Relaxed structures from a DFT study of Ag on Ga's site in GaAl7N8 (Cm)

They can include metastable forms and reference structures, such as a clean host or a free molecule. Learned potentials proposed many of the starting structures, and made any amorphous part.

A periodic cell (AgAl28Ga3N32, charge -2), relaxed in r2SCAN with forces of up to 0.15 eV/Å left:
64
Lattice="-5.0094 -6.2314 -5.3961 5.0094 -6.2314 5.3961 -5.0098 -6.2314 5.3975" pbc="T T T"
Al -4.988 -7.806 -2.698
N -4.372 -9.369 -1.811
Al -2.483 -9.352 -1.798
Al -7.516 -9.349 -1.805
N -4.414 -6.229 -1.795
Al -2.513 -6.229 -1.802
Al -2.483 -3.107 -1.797
N -6.864 -12.461 0.003
Al -4.92 -12.462 0.002
Ga -5.017 -9.351 -0.003
N -6.95 -9.335 -0.015
N -1.896 -9.347 0.006
Al -4.992 -6.23 0.004
N -1.959 -6.23 0.002
N -1.896 -3.113 0.007
Al -7.498 -10.904 0.911
Al -2.529 -10.9 0.905
N -4.393 -7.775 0.888
Al -2.505 -7.796 0.906
N 0.619 -7.792 0.901
Al -2.505 -4.664 0.906
N 0.619 -4.668 0.901
N -4.432 -10.901 0.956
N 0.721 -10.675 1.046
N 0.72 -1.784 1.046
N -6.887 -14.012 2.731
Al -5.005 -14.025 2.72
N -1.893 -14.025 2.703
N -6.887 -10.909 2.731
Al -5.005 -10.898 2.72
N -1.893 -10.897 2.702
Al 0.022 -10.885 2.697
Al -4.988 -7.771 2.69
N -1.873 -7.815 2.686
Al 0.011 -7.8 2.68
Al 0.011 -4.66 2.68
N -1.873 -4.645 2.686
N -4.264 -6.23 3.301
N 0.555 -6.23 3.543
N -4.409 -15.581 3.597
N -4.37 -12.461 3.558
Al -2.473 -12.461 3.587
N -4.409 -9.341 3.598
Al -2.507 -9.343 3.59
N 0.638 -9.322 3.586
Al -2.461 -6.23 3.583
Al 2.468 -6.23 3.58
Al -4.986 -15.592 5.413
Ga -5.014 -12.462 5.389
N -1.892 -12.461 5.394
N -1.941 -9.355 5.38
Al -4.986 -9.331 5.413
Ga -0.008 -9.34 5.393
N 2.674 -6.23 5.387
Ag 4.893 -6.229 5.365
Al -2.502 -14.021 6.292
Al -2.502 -10.901 6.292
N 0.616 -10.917 6.284
Al -2.489 -7.787 6.307
Al 2.481 -7.791 6.302
N 0.578 -7.791 6.352
N -1.895 -14.015 8.084
N -1.895 -10.907 8.083
Al 0.021 -10.92 8.086

A periodic cell (AgAl28Ga3N32, atomic moments summing to 1.5 μB), relaxed in r2SCAN with forces of up to 0.17 eV/Å left:
64
Lattice="-5.0094 -6.2314 -5.3961 5.0094 -6.2314 5.3961 -5.0098 -6.2314 5.3975" pbc="T T T"
Al -5.014 -7.802 -2.644
N -4.374 -9.366 -1.821
Al -2.483 -9.351 -1.8
N -4.413 -6.23 -1.794
Al -2.509 -6.229 -1.799
Al -2.482 -3.108 -1.8
Ga -5.013 -9.361 -0.007
N -1.895 -9.352 0.003
N -6.961 -9.347 -0.005
Al -4.992 -6.228 0.006
N -1.954 -6.23 0
Ga -0.005 -6.229 -0.005
N -1.896 -3.109 0.004
Al -7.483 -10.897 0.924
N -4.409 -10.938 0.932
Al -2.517 -10.877 0.926
N -4.39 -7.781 0.877
Al -2.501 -7.793 0.9
N 0.623 -7.804 0.917
Al -2.501 -4.668 0.901
N 0.623 -4.653 0.917
N 0.668 -10.726 1.044
N 0.667 -1.732 1.041
N -6.893 -14.014 2.718
Al -5.001 -14.014 2.714
N -1.9 -14.025 2.713
N -6.892 -10.908 2.719
Al -4.999 -10.908 2.714
N -1.901 -10.898 2.713
Al -5.002 -7.799 2.652
N -1.878 -7.803 2.687
Al 0.013 -7.792 2.695
N -1.88 -4.655 2.689
Al 0.011 -4.667 2.693
Al -0.004 -10.889 2.752
N -4.323 -6.23 3.308
N -4.416 -15.583 3.592
Al -2.513 -15.587 3.594
N -4.377 -12.461 3.565
Al -2.486 -12.462 3.603
N -4.414 -9.34 3.592
Al -2.511 -9.334 3.592
N 0.637 -9.326 3.574
Al -2.474 -6.23 3.555
N 0.586 -6.228 3.587
Al 2.491 -6.232 3.556
Ag -4.975 -6.226 5.341
Al -5.006 -15.558 5.391
N -1.891 -12.46 5.4
Al -5.008 -9.365 5.388
N -1.955 -9.342 5.391
Ga -0.007 -9.331 5.386
N -1.921 -6.228 5.389
Al 0.006 -6.232 5.396
N 2.878 -6.232 5.394
Al -2.496 -14.016 6.292
Al -2.495 -10.905 6.294
N 0.619 -10.907 6.274
Al -2.474 -7.79 6.319
N 0.597 -7.758 6.329
Al 2.489 -7.817 6.324
Al 0.005 -10.893 8.048
N -1.894 -14.02 8.084
N -1.897 -10.904 8.087

A periodic cell (AgAl28Ga3N32, charge +2), relaxed in r2SCAN with forces of up to 0.16 eV/Å left:
64
Lattice="-5.0094 -6.2314 -5.3961 5.0094 -6.2314 5.3961 -5.0098 -6.2314 5.3975" pbc="T T T"
Al -5.019 -7.789 -2.605
Al -7.514 -9.354 -1.799
N -4.37 -9.36 -1.823
Al -2.475 -9.347 -1.797
N -4.398 -6.23 -1.78
Al -2.491 -6.23 -1.789
Al -2.474 -3.114 -1.796
N -6.952 -12.46 0
N -6.957 -9.356 0.004
Ga -5 -9.365 -0.002
N -1.888 -9.35 0.005
Al -4.991 -6.231 0.012
N -1.942 -6.231 0.007
Ga -0.006 -6.23 -0.007
N -1.888 -3.112 0.006
Al -7.448 -10.895 0.948
N -4.381 -10.949 0.927
Al -2.489 -10.864 0.934
N -4.381 -7.779 0.888
Al -2.49 -7.79 0.9
N 0.631 -7.816 0.93
Al -2.49 -4.672 0.9
N 0.631 -4.643 0.929
N 0.66 -1.685 1.05
N 0.66 -10.773 1.055
Al -5.026 -7.842 2.636
N -6.877 -14.015 2.724
Al -4.979 -14.007 2.72
N -1.894 -14.023 2.717
N -6.876 -10.909 2.725
Al -4.979 -10.918 2.72
N -1.893 -10.901 2.717
N -1.887 -7.798 2.697
Al 0.014 -7.796 2.704
N -1.889 -4.664 2.698
Al 0.013 -4.666 2.704
Al -0.01 -10.901 2.794
N -4.372 -6.234 3.334
Al 2.497 -6.231 3.522
N -4.408 -15.588 3.599
N -4.367 -12.463 3.577
Al -2.483 -12.462 3.614
N -4.406 -9.338 3.597
Al -2.504 -9.339 3.598
N 0.64 -9.332 3.576
Al -2.446 -6.232 3.56
N 0.595 -6.231 3.597
Ag -4.893 -6.225 5.324
Al -5.016 -15.547 5.378
N -1.886 -12.462 5.406
Al -5.016 -9.374 5.375
N -1.947 -9.336 5.401
Ga 0.01 -9.328 5.396
Al 0.005 -6.231 5.395
N 3.007 -6.231 5.355
Al -2.486 -14.016 6.293
Al -2.486 -10.907 6.293
N 0.628 -10.916 6.285
Al -2.438 -7.796 6.342
Al 2.521 -7.829 6.329
N 0.629 -7.744 6.324
Al -0.018 -10.853 8.033
N -1.897 -14.027 8.085
N -1.898 -10.897 8.085

A periodic cell (AgAl28Ga3N32, charge +4), relaxed in r2SCAN with forces of up to 0.55 eV/Å left:
64
Lattice="-5.0094 -6.2314 -5.3961 5.0094 -6.2314 5.3961 -5.0098 -6.2314 5.3975" pbc="T T T"
Al -5.01 -7.8 -2.637
Al -7.517 -9.352 -1.772
N -4.379 -9.342 -1.797
Al -2.525 -9.322 -1.787
Al -2.515 -6.229 -1.758
N -4.424 -6.242 -1.738
Al -2.495 -3.125 -1.748
Al -0.166 -9.064 -0.162
N -2.441 -12.401 0.027
N -6.982 -9.351 0.027
Ga -5.011 -9.254 -0.032
N -1.96 -9.334 0.047
N -1.968 -6.221 0.045
Ga -0.031 -6.186 0.044
N -1.905 -3.091 0.037
N -6.748 -12.515 0.065
Al -4.751 -12.502 0.061
Al -0.004 -3.069 0.064
Ag -0.37 -12.463 0.498
N 0.609 -7.847 0.914
Al -2.488 -4.652 0.937
N 0.619 -4.624 0.912
Al -6.783 -10.924 0.957
N -4.606 -10.857 1.02
Al -2.657 -10.827 0.97
N -4.407 -7.742 0.958
Al -2.53 -7.742 0.964
N 0.717 -1.671 1.056
Al -5.128 -7.962 2.62
Al -5.025 -13.95 2.722
N -1.902 -14.025 2.735
N -1.956 -10.888 2.731
Al 0.015 -7.875 2.658
N -1.882 -7.807 2.722
N -1.867 -4.632 2.72
Al 0.027 -4.583 2.657
N -6.892 -14.006 2.769
N -6.894 -10.905 2.786
Al -4.993 -10.893 2.877
Al -0.153 -10.931 3.059
N -4.361 -6.247 3.378
N 0.424 -6.237 3.547
N -4.43 -15.55 3.599
N -4.378 -12.46 3.623
Al -2.508 -12.498 3.643
N 0.628 -9.375 3.556
Al -1.75 -6.218 3.635
Al 2.383 -6.215 3.575
N -4.426 -9.291 3.663
Al -2.54 -9.294 3.651
N -4.142 -5.722 4.391
N -1.907 -12.468 5.43
N -1.943 -9.352 5.414
Ga -0.025 -9.326 5.408
Al -0.019 -12.465 5.464
Al -2.52 -14.023 6.303
Al -2.524 -10.907 6.285
N 0.619 -10.924 6.322
Al -2.448 -7.785 6.354
N 0.591 -7.829 6.384
Al 2.45 -7.831 6.36
Al -0.137 -10.638 7.944
N -1.953 -14 8.131
N -1.944 -10.904 8.118

A periodic cell (AgAl28Ga3N32, charge +4, atomic moments summing to 1.5 μB), relaxed in r2SCAN with forces of up to 0.58 eV/Å left:
64
Lattice="-5.0094 -6.2314 -5.3961 5.0094 -6.2314 5.3961 -5.0098 -6.2314 5.3975" pbc="T T T"
Al -5.026 -7.778 -2.671
N -4.376 -9.334 -1.855
Al -7.504 -9.364 -1.792
Al -2.51 -9.338 -1.829
N -4.419 -6.226 -1.795
Al -2.499 -6.228 -1.797
Al -2.477 -3.116 -1.805
Al -0.165 -9.087 -0.166
Ga -4.976 -9.226 -0.069
N -2.037 -12.396 0.034
N -6.941 -9.339 -0.004
N -1.988 -9.303 0.009
N -1.946 -6.215 0
Ga -0.007 -6.206 0.026
N -1.888 -3.095 -0.006
Al 0.007 -3.121 0.007
Ag -9.108 -12.26 0.107
Al -5.002 -6.227 0.052
N -0.94 -11.81 0.38
Al -6.756 -10.884 0.935
N -4.582 -10.93 0.933
N 0.623 -7.859 0.912
N -4.392 -7.743 0.945
Al -2.521 -7.726 0.926
Al -2.478 -4.659 0.901
N 0.641 -4.641 0.914
Al -2.673 -10.719 1.014
N 0.739 -1.732 1.028
N -6.856 -14.013 2.741
Al -4.977 -13.995 2.694
N -1.899 -14.018 2.72
N -6.862 -10.909 2.749
N -1.988 -10.874 2.744
Al -5.016 -7.801 2.713
N -1.856 -7.812 2.684
Al 0.019 -7.819 2.679
N -1.851 -4.639 2.684
Al 0.028 -4.65 2.678
Al -4.961 -10.907 2.845
Al -0.169 -10.916 3.011
N -4.263 -6.212 3.375
N 0.638 -9.372 3.527
Al -2.363 -6.226 3.482
Al 2.478 -6.218 3.46
N -4.407 -15.581 3.601
N -4.375 -12.484 3.597
Al -2.512 -12.491 3.639
N -4.405 -9.317 3.626
Al -2.526 -9.284 3.642
N 0.607 -6.24 3.57
Al 0.073 -6.299 5.34
N -1.887 -12.473 5.411
N -1.891 -9.37 5.395
Ga 0.037 -9.353 5.405
N -1.886 -6.262 5.385
Al -2.492 -14.028 6.299
Al -2.484 -10.916 6.288
N 0.641 -10.925 6.316
N 0.645 -7.757 6.309
Al -2.377 -7.882 6.364
Al 2.504 -7.889 6.373
N -1.895 -14.018 8.106
N -1.888 -10.892 8.099
Al -0.005 -10.875 8.075

A periodic cell (AgAl28Ga3N32, charge -4), relaxed in r2SCAN with forces of up to 0.12 eV/Å left:
64
Lattice="-5.0094 -6.2314 -5.3961 5.0094 -6.2314 5.3961 -5.0098 -6.2314 5.3975" pbc="T T T"
Al -5.002 -7.797 -2.675
N -4.372 -9.344 -1.79
Al -2.498 -9.342 -1.768
N -4.44 -6.231 -1.758
Al -2.54 -6.231 -1.756
Al -2.498 -3.12 -1.768
N -6.801 -12.462 0.024
Al -4.714 -12.462 0.03
N -6.99 -9.354 -0.011
Al -0.011 -9.419 0.025
Ga -5.061 -9.338 0.01
N -1.934 -9.331 0.046
N -1.989 -6.231 0.042
Ga -0.036 -6.231 0.017
N -1.934 -3.131 0.047
Al -0.011 -3.043 0.024
N -2.694 -12.462 0.096
Al -7.493 -10.931 0.919
Al -2.584 -10.872 0.946
N -4.471 -7.793 0.904
N 0.604 -7.819 0.876
N 0.604 -4.642 0.876
N -4.49 -10.83 1.014
Al -2.583 -7.752 1.009
Al -2.584 -4.711 1.009
N 0.7 -10.751 1.058
N 0.701 -1.711 1.057
N -1.907 -14.02 2.729
N -1.907 -10.905 2.728
Al 0.008 -10.896 2.722
N -1.768 -7.89 2.702
Al 0.087 -7.813 2.683
N -1.768 -4.572 2.702
Al 0.087 -4.649 2.683
Al -5.038 -14.051 2.755
N -6.916 -14 2.764
N -6.916 -10.925 2.764
Al -5.039 -10.873 2.755
Al -5.02 -7.66 2.823
N -3.87 -6.231 2.885
N 0.573 -6.231 3.515
N -4.418 -15.599 3.622
Al -2.518 -15.593 3.603
N -4.401 -12.462 3.569
Al -2.506 -12.462 3.6
N -4.417 -9.325 3.621
Al -2.517 -9.332 3.603
N 0.638 -9.349 3.606
Al -2.234 -6.231 3.558
Al 2.708 -6.23 3.686
N -1.929 -12.462 5.401
Al -0.016 -12.462 5.448
Ga -0.051 -9.355 5.407
N -1.98 -9.339 5.385
Al -2.527 -14.038 6.291
Al -2.527 -10.887 6.29
N 0.537 -10.9 6.3
Al -2.483 -7.761 6.315
Al 2.426 -7.821 6.342
N 0.52 -7.862 6.41
N -1.957 -14.071 8.056
N -1.958 -10.853 8.056
Al -0.011 -11.034 8.222
Ag -0.084 -12.464 10.547

A periodic cell (AgAl28Ga3N32, charge -1, atomic moments summing to 0.8 μB), relaxed in r2SCAN with forces of up to 0.14 eV/Å left:
64
Lattice="-5.0094 -6.2314 -5.3961 5.0094 -6.2314 5.3961 -5.0098 -6.2314 5.3975" pbc="T T T"
Al -4.984 -7.798 -2.685
N -4.37 -9.363 -1.82
Al -7.512 -9.346 -1.811
Al -2.478 -9.346 -1.802
N -4.406 -6.226 -1.797
Al -2.503 -6.226 -1.802
Al -2.472 -3.098 -1.799
Al -4.951 -12.45 -0.003
N -2.238 -12.422 -0.017
N -6.963 -9.337 -0.011
Ga -5.018 -9.348 -0.01
N -1.895 -9.34 0.004
Al -4.985 -6.225 0.002
N -1.948 -6.22 0
N -1.88 -3.091 0.005
Al -7.48 -10.907 0.913
N -4.431 -10.904 0.946
Al -2.537 -10.877 0.912
N -4.388 -7.773 0.878
Al -2.498 -7.785 0.9
N 0.628 -7.803 0.907
Al -2.491 -4.653 0.901
N 0.63 -4.658 0.907
N 0.684 -10.715 1.041
N 0.737 -1.747 1.033
N -6.877 -14.009 2.726
Al -4.993 -14.016 2.714
N -1.885 -14.017 2.699
N -6.891 -10.902 2.723
Al -5.002 -10.898 2.717
N -1.895 -10.89 2.703
Al 0.006 -10.884 2.733
Al -4.987 -7.781 2.666
N -1.869 -7.808 2.682
Al 0.015 -7.792 2.686
Al 0.015 -4.66 2.684
N -1.873 -4.647 2.686
N -4.288 -6.238 3.321
N -4.406 -15.582 3.592
N -4.366 -12.457 3.559
Al -2.472 -12.455 3.589
N -4.407 -9.337 3.592
Al -2.503 -9.334 3.59
N 0.648 -9.322 3.572
Al -2.463 -6.232 3.571
N 0.57 -6.226 3.558
Al 2.478 -6.214 3.568
Al -5 -15.571 5.395
Ga -5.008 -12.459 5.388
N -1.885 -12.457 5.392
N -1.928 -9.351 5.379
Al -4.976 -9.337 5.401
Ga 0.007 -9.333 5.387
N -1.871 -6.226 5.391
Ag 4.957 -6.231 5.385
Al -2.492 -14.011 6.293
Al -2.488 -10.898 6.289
N 0.63 -10.91 6.278
Al -2.454 -7.79 6.309
N 0.597 -7.767 6.335
Al 2.494 -7.773 6.302
N -1.889 -14.007 8.085
N -1.886 -10.897 8.08
Al 0.023 -10.913 8.068

A periodic cell (AgAl28Ga3N32, charge +1, atomic moments summing to 2.3 μB), relaxed in r2SCAN with forces of up to 0.18 eV/Å left:
64
Lattice="-5.0094 -6.2314 -5.3961 5.0094 -6.2314 5.3961 -5.0098 -6.2314 5.3975" pbc="T T T"
Al -5.02 -7.802 -2.645
N -4.374 -9.36 -1.829
Al -2.485 -9.349 -1.802
N -4.414 -6.23 -1.807
Al -2.506 -6.229 -1.803
Al -2.485 -3.11 -1.802
N -6.926 -12.461 0.004
Al -5.001 -12.461 0.002
N -6.954 -9.336 -0.007
Ga -5.01 -9.348 -0.007
N -1.899 -9.346 0.001
Al -4.998 -6.23 -0.001
N -1.951 -6.229 -0.005
N -1.9 -3.113 0.001
Al -7.455 -10.889 0.915
N -4.413 -10.93 0.928
Al -2.53 -10.862 0.926
N -4.386 -7.761 0.901
Al -2.495 -7.786 0.9
N 0.625 -7.803 0.922
Al -2.495 -4.673 0.9
N 0.625 -4.656 0.922
N 0.674 -10.718 1.004
N 0.674 -1.742 1.005
N -6.899 -14.017 2.712
Al -5.004 -14.009 2.71
N -1.899 -14.023 2.702
N -6.899 -10.905 2.712
Al -5.003 -10.914 2.71
N -1.898 -10.899 2.701
Al -5.016 -7.828 2.662
N -1.886 -7.801 2.692
Al 0.008 -7.792 2.696
N -1.886 -4.658 2.692
Al 0.008 -4.668 2.697
Al -0.01 -10.889 2.751
N -4.318 -6.23 3.382
Al 2.471 -6.229 3.546
N -4.413 -15.574 3.591
Al -2.508 -15.58 3.592
N -4.378 -12.461 3.561
Al -2.487 -12.461 3.598
N -4.413 -9.348 3.591
Al -2.508 -9.343 3.592
N 0.635 -9.33 3.567
Al -2.424 -6.23 3.576
N 0.578 -6.23 3.591
Al -5.017 -15.526 5.374
Ga -5.016 -12.461 5.389
N -1.891 -12.461 5.395
Al -5.017 -9.397 5.374
N -1.945 -9.354 5.389
Ga 0 -9.343 5.389
Ag -5.006 -6.23 5.393
N 2.877 -6.23 5.395
Al -2.494 -14.011 6.293
Al -2.494 -10.912 6.293
N 0.623 -10.931 6.297
Al -2.446 -7.802 6.311
N 0.595 -7.761 6.324
Al 2.479 -7.829 6.322
N -1.894 -14.014 8.093
N -1.894 -10.907 8.092
Al -0.006 -10.863 8.058

A periodic cell (AgAl28Ga3N32, charge +3, atomic moments summing to 0.5 μB), relaxed in r2SCAN with forces of up to 0.46 eV/Å left:
64
Lattice="-5.0094 -6.2314 -5.3961 5.0094 -6.2314 5.3961 -5.0098 -6.2314 5.3975" pbc="T T T"
Al -5.021 -7.776 -2.671
N -4.387 -9.324 -1.814
Al -2.531 -9.311 -1.771
Al -2.536 -6.233 -1.755
N -4.44 -6.234 -1.729
Al -2.514 -3.132 -1.74
Al -0.137 -9.257 -0.059
N -2.361 -12.413 0.036
N -6.986 -9.36 0.023
Ga -5.012 -9.264 -0.044
N -1.998 -9.319 0.05
N -1.983 -6.222 0.044
Ga -0.045 -6.219 0.036
N -1.913 -3.101 0.037
N -6.727 -12.535 0.082
Al -4.729 -12.516 0.077
Al -0.016 -3.041 0.055
Ag -0.126 -12.032 0.567
N 0.586 -7.867 0.904
Al -2.497 -4.656 0.938
N 0.6 -4.624 0.9
Al -6.819 -10.936 0.958
N -4.602 -10.867 1.014
Al -2.643 -10.841 0.968
N -4.425 -7.748 0.961
Al -2.535 -7.744 0.968
N 0.646 -1.59 1.001
Al -5.165 -7.994 2.611
Al -5.032 -13.967 2.738
N -1.976 -10.881 2.748
Al 0.023 -7.88 2.659
N -1.873 -7.803 2.728
N -1.853 -4.632 2.713
Al 0.04 -4.578 2.652
N -6.91 -14.006 2.76
N -1.907 -14.027 2.752
N -6.9 -10.909 2.789
Al -4.992 -10.907 2.872
Al -0.118 -10.925 2.942
N -4.461 -6.386 3.446
N -4.445 -15.566 3.622
Al -2.52 -15.587 3.618
N -4.388 -12.471 3.621
Al -2.512 -12.49 3.639
N 0.615 -9.376 3.576
Al -1.74 -6.216 3.648
N 0.428 -6.237 3.554
Al 2.411 -6.222 3.598
N -4.433 -9.305 3.651
Al -2.54 -9.294 3.653
N -3.907 -5.723 4.232
N -1.927 -12.474 5.435
N -1.962 -9.348 5.431
Ga -0.033 -9.324 5.411
Al -0.035 -12.464 5.458
Al -2.547 -14.034 6.299
Al -2.546 -10.911 6.283
N 0.606 -10.935 6.336
Al -2.502 -7.779 6.354
N 0.625 -7.841 6.401
Al 2.508 -7.808 6.359
Al -0.161 -10.611 7.938
N -1.985 -14.021 8.12
N -1.957 -10.903 8.119

A periodic cell (AgAl28Ga3N32, charge +3, atomic moments summing to 1.9 μB), relaxed in r2SCAN with forces of up to 0.83 eV/Å left:
64
Lattice="-5.0094 -6.2314 -5.3961 5.0094 -6.2314 5.3961 -5.0098 -6.2314 5.3975" pbc="T T T"
Al -5.045 -7.782 -2.627
N -4.403 -9.325 -1.796
Al -2.539 -9.314 -1.768
N -4.432 -6.237 -1.729
Al -2.527 -6.237 -1.746
Al -0.109 -9.189 -0.084
N -7.004 -9.367 0.033
Ga -5.013 -9.336 -0.002
N -1.947 -9.33 0.048
N -1.983 -6.228 0.049
Ga -0.045 -6.198 0.04
N -1.917 -3.112 0.038
Al -0.033 -3.082 0.031
N -6.735 -12.499 0.125
Al -4.849 -12.484 0.087
N -2.114 -12.437 0.051
Ag 0.061 -12 0.554
N -4.422 -7.774 0.949
N 0.589 -7.835 0.925
Al -2.507 -4.661 0.942
N 0.596 -4.619 0.919
Al -7.138 -10.933 0.967
N -4.442 -10.895 0.997
Al -2.551 -10.858 0.975
Al -2.53 -7.759 0.97
N 0.64 -1.629 1.02
Al -5.153 -7.982 2.622
Al -5.018 -13.975 2.724
N -1.883 -7.79 2.743
Al 0.02 -7.832 2.696
N -1.853 -4.645 2.72
Al 0.045 -4.616 2.691
N -6.91 -14.006 2.758
N -1.916 -14.03 2.764
N -6.909 -10.909 2.778
Al -4.989 -10.916 2.801
N -1.941 -10.884 2.764
Al -0.109 -10.919 2.972
N -4.724 -6.242 3.255
N -4.45 -15.567 3.603
Al -2.529 -15.596 3.616
N -4.398 -12.466 3.619
Al -2.518 -12.484 3.648
N 0.611 -9.358 3.58
N -4.435 -9.329 3.641
N 0.519 -6.231 3.608
Al 2.464 -6.223 3.602
Al 2.491 -9.358 3.655
Al -2.541 -9.301 3.651
Al -1.967 -6.213 3.692
N -3.865 -5.841 4.023
N -1.924 -12.464 5.441
N -1.96 -9.329 5.433
Ga -0.014 -9.309 5.424
Al -0.028 -12.467 5.468
Al -2.543 -14.019 6.312
Al -2.547 -10.897 6.295
N 0.597 -10.913 6.326
Al -2.471 -7.778 6.361
N 0.653 -7.791 6.376
Al 2.534 -7.813 6.363
Al -0.169 -10.699 7.975
N -1.985 -14.038 8.119
N -1.998 -10.874 8.113

A periodic cell (AgAl28Ga3N32, charge +4), relaxed in r2SCAN with forces of up to 1.13 eV/Å left:
64
Lattice="-5.0094 -6.2314 -5.3961 5.0094 -6.2314 5.3961 -5.0098 -6.2314 5.3975" pbc="T T T"
Al -4.99 -7.772 -2.675
Al -7.497 -9.355 -1.801
N -4.362 -9.326 -1.836
Al -2.5 -9.309 -1.785
N -4.39 -6.231 -1.803
Al -2.488 -6.231 -1.802
Al -2.502 -3.153 -1.784
N -6.927 -12.463 0.046
N -6.905 -9.327 -0.029
Ga -4.985 -9.338 -0.038
N -1.893 -9.344 -0.002
Al -4.996 -6.231 -0.009
N -1.953 -6.231 -0.003
N -1.893 -3.117 -0.001
Al -4.957 -12.461 0.077
N -4.381 -10.926 0.927
Al -2.49 -7.766 0.904
N 0.624 -7.803 0.888
N -4.384 -7.742 0.942
Al -2.49 -4.696 0.903
N 0.625 -4.658 0.89
Al -7.39 -10.805 0.969
Al -2.53 -10.768 0.978
N 0.75 -10.684 1.003
N 0.749 -1.78 1.006
Al -5.166 -8.071 2.546
Al 0.031 -7.892 2.633
Al 0.031 -4.571 2.635
N -6.844 -14.022 2.735
Al -4.97 -13.98 2.733
N -1.874 -14.021 2.688
N -6.844 -10.902 2.735
Al -4.97 -10.944 2.733
N -1.874 -10.904 2.69
Al 0.019 -10.922 2.72
N -1.869 -7.817 2.684
N -1.869 -4.644 2.683
Al 2.324 -6.231 3.35
N -4.396 -15.581 3.595
N -4.338 -12.462 3.574
Al -2.459 -12.463 3.59
N 0.645 -9.368 3.559
N -4.397 -9.342 3.595
Al -2.488 -9.338 3.594
Al -1.788 -6.23 3.574
N 0.423 -6.232 3.589
N 4.053 -6.243 4.677
Ag -4.219 -6.233 5.311
N 2.938 -6.231 5.287
Al -5.005 -15.546 5.38
Ga -5.025 -12.461 5.378
N -1.878 -12.462 5.38
Al -5.005 -9.379 5.38
N -1.896 -9.366 5.367
Ga 0.024 -9.355 5.356
Al -2.515 -14.013 6.211
Al -2.515 -10.912 6.212
N 0.626 -10.95 6.337
N 0.626 -7.766 6.322
Al -2.382 -7.889 6.365
Al 2.476 -7.924 6.374
Al -0.154 -10.618 7.94
N -1.974 -14.036 8.051
N -1.971 -10.89 8.052

A periodic cell (AgAl56Ga7N64, charge -2), relaxed in r2SCAN:
128
Lattice="-10.0192 -6.2314 0.0014 10.0192 -6.2314 -0.0014 -0.0004 -6.2314 10.7936" pbc="T T T"
Al 0.021 -9.357 0.016
N -1.9 -9.342 0.006
N -6.885 -6.232 0.002
Al -4.996 -6.231 0.004
N 3.151 -6.232 0.005
Al 5.114 -6.232 0.002
N -1.899 -3.122 0.006
Al 0.022 -3.106 0.016
Al -2.526 -10.9 0.909
Al 2.501 -10.905 0.909
Al -7.518 -7.79 0.91
N -4.379 -7.751 0.927
Al -2.489 -7.794 0.906
N 0.628 -7.795 0.913
Al 2.526 -7.787 0.897
Al 7.494 -7.795 0.908
N -4.379 -4.712 0.927
Al -2.489 -4.67 0.906
N 0.628 -4.668 0.913
Al 2.526 -4.677 0.897
N 0.706 -10.676 1.044
N 5.586 -7.8 0.954
N 5.586 -4.663 0.953
N 0.706 -1.787 1.043
Al -5.025 -10.898 2.712
N -1.906 -10.899 2.71
Al 0.006 -10.901 2.69
N 3.141 -10.914 2.715
N -6.878 -7.781 2.716
Al -4.994 -7.786 2.704
N -1.886 -7.794 2.703
Al 0.021 -7.8 2.692
N 3.097 -7.788 2.712
Al 4.995 -7.796 2.711
N 8.113 -7.796 2.708
Al -4.994 -4.677 2.704
N -1.886 -4.669 2.703
Al 0.021 -4.663 2.692
N 3.097 -4.675 2.712
Al 0.007 -1.562 2.69
Al -2.492 -12.463 3.588
N 0.596 -12.463 3.61
Al 2.499 -12.463 3.587
Al 2.508 -9.358 3.593
Al -7.512 -9.336 3.595
N -4.416 -9.346 3.608
Al -2.512 -9.349 3.592
N 0.617 -9.344 3.59
N 5.604 -9.349 3.606
Al 7.507 -9.346 3.591
N -4.366 -6.231 3.565
Al -2.472 -6.231 3.596
N 0.585 -6.231 3.599
Al 2.484 -6.231 3.598
N 5.623 -6.231 3.563
N 0.617 -3.119 3.59
N -1.907 -12.463 5.398
Al 0.003 -12.463 5.396
N 3.051 -12.463 5.397
Ga -0.009 -9.352 5.399
N -6.914 -9.35 5.4
Al -5.01 -9.346 5.399
N -1.966 -9.349 5.396
N 3.106 -9.345 5.398
Al 5.009 -9.348 5.398
N 8.053 -9.345 5.395
Ga 10.01 -9.342 5.398
Ga -5.014 -6.231 5.392
N -1.898 -6.231 5.4
Al 0.014 -6.231 5.407
N 3.046 -6.231 5.402
Ga 5 -6.231 5.4
Al -2.498 -14.017 6.305
N 0.613 -13.981 6.324
Al 2.505 -14.027 6.301
Al -7.523 -10.901 6.316
N -4.39 -10.872 6.318
Al -2.498 -10.908 6.305
N 0.613 -10.944 6.323
Al 2.505 -10.899 6.301
N 5.621 -10.87 6.312
Al 7.517 -10.908 6.303
N -4.398 -7.823 6.313
Al -2.503 -7.786 6.304
N 0.607 -7.779 6.301
Al 2.496 -7.793 6.314
N 5.629 -7.821 6.316
N 0.606 -4.683 6.301
Al -4.991 -14.028 8.102
N -1.89 -14.017 8.098
Al 0.014 -14.018 8.105
N 3.104 -14.03 8.089
N -6.873 -10.889 8.091
Al -4.992 -10.898 8.102
N -1.89 -10.909 8.098
Al 0.015 -10.907 8.104
N 3.105 -10.896 8.089
Al 5.001 -10.898 8.089
N 8.119 -10.909 8.085
Al -5.018 -7.796 8.09
N -1.9 -7.786 8.087
Al 0.012 -7.772 8.103
N 3.146 -7.805 8.09
Al 0.013 -4.691 8.104
N 0.73 -6.232 8.717
N 5.559 -12.463 8.941
Al -2.471 -15.589 9
N 0.599 -15.572 8.99
Al 2.501 -15.588 8.99
Al -7.494 -12.463 8.985
N -4.4 -12.463 8.992
Al -2.5 -12.463 8.993
N 0.647 -12.463 8.953
Al 2.552 -12.463 9.005
Al 7.479 -12.463 8.982
N 0.6 -9.354 8.989
N 5.653 -9.353 8.952
N -4.366 -9.342 8.953
Al -2.471 -9.337 9
Al 2.502 -9.338 8.99
Ga -5.012 -15.567 10.79
N 3.073 -15.579 10.778
N -1.95 -12.463 10.791
Ga 0.008 -12.463 10.788
N 7.681 -12.463 10.788
Ag 9.901 -12.462 10.78
Ga -5.012 -9.358 10.79
N 3.073 -9.348 10.777
